DFT results

Q: What does r2SCAN on r2SCAN+rVV10 geometries give for a surface Si atom (bonded to 3 N, and to C of the adsorbate; 1.4 Å below the adsorbate-free surface's top heavy atom) beside reacted CO (turned into CH2NO (with NH2 from the slab, on Si)) on β-Si3N4 (0001) with surface densities of 6.0 nm⁻² for NH2 and 6.0 nm⁻² for NH (coverage 0.67 × 10¹⁴ cm⁻²) (remark: other products may be lower)?
A: The Bader charge of Si (ground state) is 3.00 e and the Bader charge of Si (with the core hole, counting its charge) is 2.70 e.

Task: estimate the ωB97M-V//PBE0-D3(BJ) result for gaseous RuF5.
Answer: energy of the broken-symmetry doublet relative to the quartet 58.3 kJ/mol

Q: What does transition-state theory on HSE06-D3(BJ)//r2SCAN+rVV10 give for the reaction O-[C4H12NSi]* + HfCp2Me2 → O-Hf(C5H5)2Me* + [C4H12NSi]Me (HfCp2Me2 = bis(cyclopentadienyl)dimethylhafnium) at a full inhibitor layer of bis(dimethylamino)dimethylsilane (bound by SiMe2(NMe2)2 + H* → SiC4H12N* + C2H7N; 2.1 per nm²) on amorphous SiO2 with 4.1 OH per nm² (1.45 nm² cell, gas at 10 Pa) (remark: not checked against measurements; a higher saddle may lie on the way; from a constrained structure, not a true saddle; one patch of a glass that a learned potential made; the slab has a lower form; with estimated vibrations)?
A: The log10 of the net rate per site in s⁻¹, ignoring competing reactions (150 °C) is -27.7, the log10 of the net rate per site in s⁻¹, ignoring competing reactions (250 °C) is -22.9 and the log10 of the net rate per site in s⁻¹, ignoring competing reactions (350 °C) is -19.6.

Task: estimate the RPBE//rev-vdW-DF2 result for the dissociation step *CHNH → *CH + *NH on the (110) facet of RhAl terminated by both Al and Rh.
Answer: activation barrier from the adsorbed reactant 1.51 eV

Q: What does transition-state theory on r2SCAN+rVV10 give for the reaction Si-H* + Ru(cymene)(chd) → Si-Ru(chd)(cymene·H)* (Ru(cymene)(chd) = (1,3-cyclohexadiene)(p-cymene)ruthenium) on Si(100)-(2×1) with H-Si-Si-H surface dimers (one H per dimer atom) (1.18 nm² supercell, gas pressure 10 Pa) (remark: this method missed its lab check on sticking probabilities; a higher saddle may lie on the way; a lower path may exist; crowded by its periodic images; the product can fall back, so it assumes a further step that takes 1 s; the product is barely a minimum; with estimated vibrations)?
A: The log10 of the net rate per site in s⁻¹, ignoring competing reactions (150 °C) is -17.5, the log10 of the net rate per site in s⁻¹, ignoring competing reactions (250 °C) is -16.9, the log10 of the net rate per site in s⁻¹, ignoring competing reactions (350 °C) is -16.5 and the log10 of the net rate per site in s⁻¹, ignoring competing reactions (450 °C) is -16.2.

Q: What does HSE06 (partly with r2SCAN force constants) + T-matrix and Boltzmann transport give for an arsenic atom occupying an oxygen lattice site in β-Ga2O3 (3-fold O site (2 tetrahedral Ga neighbors), q = +1, without phonon–carrier scattering, n_def = 1e20 cm⁻³, isotropic average) (remark: the same calculation in r2SCAN missed its lab check on dopants that give free carriers; the defect's scattering is probably a little low)?
A: The lattice thermal conductivity at 300 K (with only the defect's force-constant change) is 12.7 W/(m K).

Q: What does HSE06 ΔSCF on r2SCAN+rVV10 geometries give for an N atom (in C2H6N; bonded to 2 C, and to Ga of the surface) of reacted Ti(NMe2)4 (split into C6H18N3Ti (on O and Zn) and C2H6N (on Ga)) on bare amorphous InGaZnO4 (coverage 0.86 per nm²) (remark: its lab check passed, but had no case like this; one small patch, and a learned potential made the glass; other products may be lower)?
A: The core-level N 1s binding energy (from the vacuum level of the adsorbate-free surface, calibrated to one measured line) is 403.76 eV.

Q: What does r2SCAN+rVV10//rev-vdW-DF2 give for *SiN(C(CH3)(NCH3))(CH3) dissociation to *Me-amd + *Si on Ru(0001) (Me-amd: N,N'-dimethylacetamidinate) (remark: not checked against measurements)?
A: The reaction energy (each species adsorbed separately) is -0.23 eV.

Task: estimate the ωB97M-V//ωB97X-D3(BJ) result for the gas-phase dissociation RhCp(CO)2⁺ → RhCp(CO) + CO⁺ (remark: not checked against measurements; a ground state's spin is unsure).
Answer: dissociation energy at 0 K 9.06 eV

Q: What does r2SCAN give for polar orthorhombic (Pca21) Hf0.25Zr0.75O2 with uncompensated vacancies on 6.25% of the O sites (stress-free, one quasi-random Zr24Hf8O60 cell, single domain, axis 1 the long one and 3 along the polarization as counted from fluorite) (remark: not checked against measurements)?
A: The elastic constant C11 is 350 GPa, the elastic constant C22 is 361 GPa, the elastic constant C33 is 330 GPa, the elastic constant C23 is 117 GPa, the elastic constant C13 is 104 GPa and the elastic constant C12 is 141 GPa.

Task: estimate the ωB97M-V//r2SCAN+rVV10 result for the reaction Hf(dmae)2* + 2 F* → Hf vacancy + HfF2(dmae)2(g) (dmae = 2-dimethylaminoethoxide) at a top Hf atom (originally bonded to already come out onto the surface, 6.3 Å from its site, and has 6 F) on fluorinated (-111) surface of monoclinic HfO2 with 18.3 F atoms per nm² (1.31 nm² cell of a rebuilt version of the surface) (remark: not checked against measurements; includes a rearrangement of the surface; the last uptake includes an O atom's return to its site; the surface has many rebuilt forms, and lower ones may exist; the surface is metastable, as it has a lower form).
Answer: desorption energy of the etch product 4.33 eV

Q: What does r2SCAN ΔSCF on r2SCAN+rVV10 geometries give for a C atom (in C9H24HfN3; bonded to 2 H, N and C; C-N 1.49 Å, C-C 1.52 Å; one of 2 alike) of the adsorbed product of the step Hf(NEtMe)4 → Hf(NEtMe)3* + NEtMe* on bare, unpassivated (0001) surface of the α polymorph of Al2O3 (coverage 0.73 × 10¹⁴ cm⁻²) (remark: not checked against measurements; the product may have lower forms)?
A: The core-level C 1s binding-energy shift (relative to C bonded to 2 H, N and C in gaseous Hf(NEtMe)4) is -0.07 eV, the initial-state part of the C 1s shift (relative to C bonded to 2 H, N and C in gaseous Hf(NEtMe)4) is 0.75 eV and the final-state (screening) part of the C 1s shift (relative to C bonded to 2 H, N and C in gaseous Hf(NEtMe)4) is -0.82 eV.

Task: estimate the r2SCAN result for Cl_i defect in amorphous Ga-Zn oxide, cation ratio Ga:Zn = 2:1 (at a site where it rests at charge -1 as a chloride ion, with Cl bonded to Ga at 2.36 Å, Fermi level at the conduction band minimum, against ½Cl2) (remark: a learned potential made the glass; not checked against measurements; one site in one model).
Answer: formation energy (charge -1) -1.73 eV

Q: What does RPBE give for Zr at the Cu(111)‖3C-SiC(111) coincidence interface, SiC being Si-terminated (one solute atom per 0.72 nm², with SiC strained -1.4% and -1.4% to fit a 13:9 surface-cell match at 13.9° rotation) (remark: the same calculation in r2SCAN missed its lab check; an idealized interface, with no sites tried inside the SiC; the conductor would break within itself first)?
A: The Rice-Wang change in the work of separation per solute atom (negative if embrittling) (solute on the Cu fracture surface) is 1.04 eV.

Task: estimate the r2SCAN+rVV10 result for bis(ethylcyclopentadienyl)ruthenium adsorbed on a full inhibitor layer of butanethiol (bound by BuSH + OH* → C4H9S* + H2O; 3.0 per nm²), less one molecule per cell, on hydroxylated (-111) surface of monoclinic ZrO2, with 4.5 bridging OH groups per nm² (simulation cell cross-section 1.33 nm²).
Answer: shortest distance from the molecule's H to the surface's Zr 2.98 Å, height of the precursor's Ru above the undisturbed layer's top heavy atom -0.9 Å and net Bader charge of the adsorbed molecule -0.02 e

Task: estimate the r2SCAN+rVV10 result for the reaction [C4H9O3P]H* + Ru(EtCp)2 → [C4H9O3P]Ru(EtCp)* + EtCpH (Ru(EtCp)2 = bis(ethylcyclopentadienyl)ruthenium) at a full inhibitor layer of butylphosphonic acid (bound by BuPO3H2 + OH* → PC4H10O3* + H2O; 5.6 per nm²) on model native oxide of Cu: Cu2O(100), bridging OH coverage 5.6 per nm² (simulation cell cross-section 1.43 nm²) (remark: not checked against measurements; a surface atom is drawn up, over an unknown barrier; crowded by its periodic images; from a constrained structure, not a true saddle).
Answer: activation barrier (from the adsorbed state) 8.52 eV

Task: estimate the HSE06-D3(BJ)//r2SCAN+rVV10 result for the etch step (*Ge)GeH3 + H(g) → *Ge• + GeH4(g) (H• breaking the last Ge-Ge back bond; once the site has reacted with 2 H2) on hydrogen-terminated germanium (111) with one Ge-H bond per top-layer atom (supercell cross-section 1.25 nm²) (remark: not checked against measurements; may include the relief of strain in an etched pit).
Answer: reaction energy (from the separated reactants to the separated products) -1.52 eV, reaction energy (from the separated reactants to the adsorbed products, before desorption) -1.88 eV and desorption energy of the gaseous product 0.36 eV

Q: What does PBEsol on rescaled r2SCAN geometries give for a self-supporting film (orientation (110), thickness 1.2 nm) of TiN in Fm-3m (8 monolayers) (remark: this method missed its lab check on elements' work functions)?
A: The work function is 3.19 eV.

Q: What does r2SCAN give for an O atom (bonded to 2 In and 2 Ga; 3.77 Å from the defect) at interstitial H (charge +1; as a hydroxyl; nearest metals Ga at 2.5 Å, Ga at 2.6 Å, Ga at 2.6 Å, In at 2.8 Å and In at 2.9 Å) in amorphous In-Ga-O with In:Ga = 2:1 (remark: such values missed their lab check; a learned potential made the glass)?
A: The quadrupole coupling C_Q of ¹⁷O is -1.84 MHz and the field-gradient asymmetry η is 0.21.

Task: estimate the HSE06 on r2SCAN geometries result for a Ga atom (bonded to 4 O; 3.50 Å from the defect) at an O vacancy holding two H (charge +2; as one H on metal and a hydroxyl; the missing O was bonded to 2 In and 1 Ga; nearest metals Ga at 1.9 Å, In at 2.3 Å, In at 2.3 Å, Ga at 3.6 Å and In at 3.7 Å) in amorphous In-Ga-O with In:Ga = 1:1 (remark: such values missed their lab check; a learned potential made the glass).
Answer: quadrupole coupling C_Q of ⁷¹Ga -20.0 MHz

Q: What does r2SCAN+rVV10 give for a Zr atom (in C8H26N4Zr; bonded to 4 N, and to 3 O of the surface) of reacted Zr(NMe2)4 (turned into C8H26N4Zr (with H2 from the slab, on O)) on OH-covered 4H-SiC (0001) face (one OH per topmost silicon atom) (coverage 1.02 × 10¹⁴ cm⁻²) (remark: an idealized termination; other products may be lower)?
A: The shortest bond length Zr-N is 2.07 Å, the longest bond length Zr-N is 2.58 Å, the shortest bond length Zr-O (to the surface) is 2.06 Å, the longest bond length Zr-O (to the surface) is 2.77 Å and the height above the adsorbate-free surface's top heavy atom is 1.7 Å.

Q: What does r2SCAN-D4//ωB97X-D3(BJ) give for the gas-phase dissociative ionization e⁻ + ZrCl3(OiPr) → ZrCl3⁺ + OiPr + 2 e⁻ (remark: not checked against measurements)?
A: The thermochemical threshold energy at 0 K is 12.72 eV.

Task: estimate the RPBE result for C in fcc Cu (at the Σ5 (001) twist GB) (1.56 solute atoms/nm²) (remark: the same calculation in r2SCAN missed its lab check).
Answer: segregation energy from its most stable site in bulk Cu (negative if bound) (most stable site) -0.60 eV

Q: What does ωB97M-V//ωB97X-D3(BJ) give for gaseous Cu(O2CH)2 (name: bis(formato)copper) (remark: not checked against measurements)?
A: The adiabatic ionization energy is 10.10 eV.